First-principles data

Q: What does DFT-r2SCAN give for monoclinic Sr6SeTeS4 (space group C2)?
A: The calculated energy gap is 2.55 eV.